At the rev-vdW-DF2//r2SCAN+rVV10 level, adsorbed Br₂ on Si(111):H with every surface Si site bearing one H (coverage 0.87 per nm², reacted: split into 2 × Br (on Si), 1 Br-Br bond opened) (remark: not checked against measurements; other products may be lower) shows a reactive adsorption energy from the gas (negative if exothermic) of -1.75 eV.

According to r2SCAN+rVV10, ClF3 adsorbed on bare TiN(111), ending in Ti (coverage 1.08 per nm², reacted: split into Cl (on Ti) and 3 × F (on Ti), 3 Cl-F bonds opened) (remark: this method missed its lab check; may include a change of the slab's magnetic state; the slab's magnetism is unchecked; the slab's magnetism is probably much exaggerated) has a reactive adsorption energy from the gas (negative if exothermic) of -18.74 eV.

At the RPBE-D3//r2SCAN+rVV10 level, adsorbed CH₂ on a fluorinated α-Al₂O₃ (0001) surface carrying 15.3 bridging F atoms per nm² (coverage 0.73 per nm², reacted: CH2F (with F from the surface, on Al)) (remark: not checked against measurements; other products may be lower) shows a reactive adsorption energy from the gas (negative if exothermic) of -0.69 eV.

According to r2SCAN+rVV10, Ta(NMe2)5 adsorbed on α-cristobalite SiO2(101) with 4.9 single silanols per nm² (coverage 0.61 per nm², reacted: TaC10H31N5 (with H from the surface, on O)) (remark: this method missed its lab check; other products may be lower) has a reactive adsorption energy from the gas (negative if exothermic) of -1.98 eV.